r²SCAN+U predicts that manganese molybdenum chloride (MnMoCl6) in P1, triclinic (remark: the magnetic order is undecided) has a largest atomic moment of 4.47 μB, a magnetisation of 0.39 T and a lead of parallel spins over the best other order of 1 meV per magnetic atom.
hybrid DFT (HSE06) gives sodium lithium fluoride (NaLi4F5) in I4/m, tetragonal a computed band gap of 10.44 eV.
DFT (PBE) gives Ba3Ca2Sb3 in P63/mcm a net magnetic moment of 0.12 μB/atom.
DFT (PBE) gives sodium nickel manganese oxide (Na3NiMn2O6) in C2, monoclinic a net magnetic moment of 0.00 μB/atom.
r²SCAN+rVV10 predicts that Pb(AsF6)F2 in C2/m, monoclinic has a formation energy of -2.29 eV/atom.
DFT (r2SCAN) predicts that Ta2B9 in P-62m has a volume of 8.2 Å³/atom.
DFT (r2SCAN) predicts that Ag3VO4 in R3c has a formation energy of -1.23 eV/atom.
r²SCAN+rVV10 predicts that mercury gold iodide (HgAuI3) in Cc, monoclinic (spin polarization neglected) has a computed band gap of 1.98 eV.